Calculated properties

the aqueous cleavage of the Al-O bond of Al(OH)2(H2O)-OAl(OH)2(H2O) (a cluster model of Al2O3) by H2SO4 (3 further explicit waters, etchant at 1 mol/L, its parts already together, a path on which the metal first binds the new group) was studied in ωB97M-V/SMD//B3LYP-D4 (remark: this method missed its lab check; the metal has fewer neighbors than in many solids, so may react far more easily than its film; the metal may hold too few waters; ωB97M-V's barriers on metals are below measured ones; forms with a further bridge, which can be much lower, were left out), where its activation free energy at 25 °C (largest rise from the reactants or any earlier minimum) equals 69.1 kJ mol⁻¹ and its log10(k_Eyring/s⁻¹) per bond at 25 °C with 1 mol/L pre-associated etchant equals 0.7.
Within ωB97M-V/C-PCM//B3LYP-D4, the aqueous reaction in which HCl breaks the Ge-Ge bond of the Ge model cluster GeH2(GeH3)-GeH3 (reactants plus 3 explicit H2O, preformed etchant complex conc. 1 M, direct non-adduct route) (remark: this method missed its lab check; ωB97M-V's barriers for Ge and SiGe are far above those from measured etch rates) is found to have an activation free energy at 25 °C (largest rise from the reactants or any earlier minimum) of 152.2 kJ mol⁻¹ and a log10(k_Eyring/s⁻¹) per bond at 25 °C with 1 mol/L pre-associated etchant of -13.9.
the wet-etch step in which aqueous HF and H3O⁺ together break the Si-N bond of SiH3-NHSiH3 (a cluster representing high-hydrogen-content nitride or polysilazane) (3 extra explicit H2O, [preassociated etchant] = 1 M, associative alternative to the lowest-energy path found) was studied in LC-ωPBE-D3(BJ)/SMD//B3LYP-D4 (remark: this method missed its lab check; rough, as a constrained structure stands in for a saddle; ωB97M-V's Si-N barriers are far below those from measured etch rates), where its activation free energy at 25 °C (largest rise from the reactants or any earlier minimum) equals 27.7 kJ mol⁻¹.
Within PBE0-D3(BJ)/SMD//B3LYP-D4, HF-induced Zr–O bond scission in Zr(OH)3-OSi(OH)3 (a cluster representing zirconium silicate) in water (with 3 extra explicit water molecules and 1 M etchant, route where the new group first attaches to the metal) (remark: this method missed its lab check; the metal has fewer neighbors than in many solids, so may react far more easily than its film; the metal may hold too few waters; ωB97M-V's barriers on metals are below measured ones; forms with a further bridge, which can be much lower, were left out) is found to have an activation free energy at 25 °C (largest rise from the reactants or any earlier minimum) of 48.7 kJ mol⁻¹ and a base-10 logarithm of the per-bond Eyring rate in s⁻¹ at 25 °C and an etchant concentration of 1 mol L⁻¹ of 4.3.
the aqueous oxidation of the Ge-Ge bond of GeH2(OH)-GeH3 (a cluster model of germanium) by peracetic acid (3 further explicit waters, etchant at 1 mol/L, multistep oxidation) was studied in r2SCAN-D4/SMD//B3LYP-D4 (remark: this method missed its lab check; B3LYP-D4 and ωB97M-V disagree, so the saddle may be misplaced; ωB97M-V's barriers for Ge and SiGe are far above those from measured etch rates), where its activation free energy at 25 °C (largest rise from the reactants or any earlier minimum) equals 63.6 kJ mol⁻¹ and its base-10 logarithm of the per-bond Eyring rate in s⁻¹ at 25 °C and an etchant concentration of 1 mol L⁻¹ equals 1.7.
H3O⁺-mediated Si–N hydrolysis in the SiN_x cluster model Si(NHSiH3)(NH2)2-NHSiH3 in aqueous acid (microsolvated by 3 extra waters, 1 mol/L etchant, associative route, not the most favorable path found) was studied in PBE0-D3(BJ)/SMD//B3LYP-D4 (remark: this method missed its lab check; ωB97M-V's Si-N barriers are far below those from measured etch rates), where its activation free energy at 25 °C (largest rise from the reactants or any earlier minimum) equals 69.1 kJ mol⁻¹.
Within r2SCAN-D4/SMD//B3LYP-D4, the aqueous cleavage of the Si-C bond of Si(OH)3-CH2OH (a cluster model of a low-k film, as made or after a plasma) by HF (3 additional explicit water molecules, 1 M etchant, associative mechanism) (remark: this method missed its lab check) is found to have an activation free energy at 25 °C (largest rise from the reactants or any earlier minimum) of 131.5 kJ mol⁻¹ and a base-10 logarithm of the per-bond Eyring rate in s⁻¹ at 25 °C and an etchant concentration of 1 mol L⁻¹ of -10.2.
the aqueous-phase scission of the Si-O linkage by H3PO4 in the Si(CH3)2(OH)-OSiH3 cluster representing a low-κ SiCOH dielectric (direct mechanism with no adduct intermediate, 3 additional explicit waters, etchant concentration 1 mol/L) was studied in LC-ωPBE-D3(BJ)/SMD//B3LYP-D4 (remark: this method missed its lab check), where its activation free energy at 25 °C (largest rise from the reactants or any earlier minimum) equals 95.4 kJ mol⁻¹ and its base-10 logarithm of the per-bond Eyring rate in s⁻¹ at 25 °C and an etchant concentration of 1 mol L⁻¹ equals -3.9.
the aqueous cleavage of the Ti-N bond of Ti(OOH)(OH)2-NHTi(OH)3 (a cluster model of titanium nitride in peroxide) by H3PO4 (3 further explicit waters, etchant at 1 mol/L, a path on which the metal first binds the new group) was studied in PBE0-D3(BJ)/SMD//B3LYP-D4 (remark: this method missed its lab check; the metal has fewer neighbors than in many solids, so may react far more easily than its film; the metal may hold too few waters; ωB97M-V's barriers on metals are below measured ones; forms with a further bridge, which can be much lower, were left out), where its activation free energy at 25 °C (largest rise from the reactants or any earlier minimum) equals 41.8 kJ mol⁻¹ and its base-10 logarithm of the per-bond Eyring rate in s⁻¹ at 25 °C and an etchant concentration of 1 mol L⁻¹ equals 5.5.
the breaking of the Sn-O bond in a cluster model of SnO2, Sn(OH)3-OSn(OH)3, on reaction with HF in the aqueous phase (with 4 extra explicit water molecules and 1 M etchant, route where the new group first attaches to the metal) was studied in LC-ωPBE-D3(BJ)/SMD//B3LYP-D4 (remark: this method missed its lab check; the metal has fewer neighbors than in many solids, so may react far more easily than its film; the metal may hold too few waters; ωB97M-V's barriers on metals are below measured ones; forms with a further bridge, which can be much lower, were left out), where its activation free energy at 25 °C (largest rise from the reactants or any earlier minimum) equals 59.9 kJ mol⁻¹ and its base-10 logarithm of the per-bond Eyring rate in s⁻¹ at 25 °C and an etchant concentration of 1 mol L⁻¹ equals 2.3.
H3O⁺-mediated Si–N hydrolysis in the SiN_x cluster model Si(NH2)2F-NHSiH3 in aqueous acid (1 further explicit water, etchant at 1 mol/L, associative path) was studied in ωB97M-V/C-PCM//B3LYP-D4 (remark: this method missed its lab check; probably overstates the barrier, as another protonated group would leave first; with so few waters the separated reactants lie too high, so the etchant seems too reactive; ωB97M-V's Si-N barriers are far below those from measured etch rates), where its activation free energy at 25 °C (largest rise from the reactants or any earlier minimum) equals 74.7 kJ mol⁻¹ and its base-10 logarithm of the per-bond Eyring rate in s⁻¹ at 25 °C and an etchant concentration of 1 mol L⁻¹ equals -0.3.
H3O⁺-assisted hydrolysis of Si(CH3)3–CH3 (a cluster mimicking low-k organosilica) at the Si–C bond in water (3 additional explicit waters, etchant concentration 1 mol/L, direct mechanism with no adduct formation, alternative to the lowest-energy path located) was studied in ωB97M-V/SMD//B3LYP-D4 (remark: this method missed its lab check; probably too high, as the hydronium must stay beside the bond), where its activation free energy at 25 °C (largest rise from the reactants or any earlier minimum) equals 162.3 kJ mol⁻¹.
Within DLPNO-CCSD(T)/CBS//B3LYP-D4 plus ωB97M-V/SMD solvation, the aqueous oxidation of the Si-Si bond of SiH(SiH3)2-SiH3 (a cluster model of silicon) by ClO⁻ (3 further explicit waters, etchant at 1 mol/L, an alternative to the lowest path found, multistep oxidation) (remark: this method missed its lab check; the vibrations don't confirm a saddle) is found to have an activation free energy at 25 °C (largest rise from the reactants or any earlier minimum) of 56.0 kJ mol⁻¹.
Within LC-ωPBE-D3(BJ)/SMD//B3LYP-D4, aqueous Ge-O scission with HF2⁻ as the etching species (Ge(OH)3-OGe(OH)3 cluster for GeO2) (3 additional explicit water molecules, 1 M etchant, associative mechanism) (remark: this method missed its lab check) is found to have an activation free energy at 25 °C (largest rise from the reactants or any earlier minimum) of 27.3 kJ mol⁻¹ and a base-10 logarithm of the per-bond Eyring rate in s⁻¹ at 25 °C and an etchant concentration of 1 mol L⁻¹ of 8.0.
the oxidative attack of aqueous H2O2, accompanied by the H3O⁺ ion, on the Ga–As bond of the Ga(OH)2(H2O)-AsH2 cluster representing GaAs (3 further explicit waters, etchant at 1 mol/L, its parts already together, an alternative to the lowest path found, one-step oxidation) was studied in r2SCAN-D4/SMD//B3LYP-D4 (remark: this method missed its lab check; a closed shell was kept, though an open one is lower; the metal has fewer neighbors than in many solids, so may react far more easily than its film; the metal may hold too few waters; ωB97M-V's barriers on metals are below measured ones), where its activation free energy at 25 °C (largest rise from the reactants or any earlier minimum) equals 48.7 kJ mol⁻¹.
Within ωB97M-V/C-PCM//B3LYP-D4, the aqueous cleavage of the Si-O bond of Si(OH)3-OSi(OH)3 (a cluster model of SiO2) by HF2⁻ (3 further explicit waters, etchant at 1 mol/L, associative path) (remark: this method missed its lab check) is found to have an activation free energy at 25 °C (largest rise from the reactants or any earlier minimum) of 49.4 kJ mol⁻¹ and a base-10 logarithm of the per-bond Eyring rate in s⁻¹ at 25 °C and an etchant concentration of 1 mol L⁻¹ of 4.1.